Calculated properties

compound & space group & theory & result \\
\hline
SrFe$_{2}$Rh$_{3}$ & P6/mmm & r2SCAN & Im ε$_{inter}$ at ħω = 0.5 eV 61; Im ε$_{inter}$ at ħω = 0.75 eV 39; Im ε$_{inter}$ at ħω = 1 eV 37; Im ε$_{inter}$ at ħω = 1.25 eV 46; Im ε$_{inter}$ at ħω = 1.5 eV 38; Im ε$_{inter}$ at ħω = 2 eV 28 \\
LiBaGaSb$_{2}$ & I$\bar{4}$m2 & HSE06 & theoretical smallest valence-to-conduction band separation at the same k-point 0.34 eV; theoretical band-gap energy (incl. SOC) 0.17 eV; theoretical SOC-corrected minimum direct gap 0.18 eV \\
Hf2TiNiIr2Al3 & Amm2 & r2SCAN & elastic stiffness constant C$_{11}$ 248 GPa; elastic stiffness constant C$_{12}$ 132 GPa; elastic stiffness constant C$_{13}$ 132 GPa; elastic stiffness constant C$_{22}$ 288 GPa; elastic stiffness constant C$_{23}$ 123 GPa; elastic stiffness constant C$_{33}$ 303 GPa \\
LaRhAu & P2$_{1}$/c & r2SCAN & volume per atom 22.0 Å^3/atom \\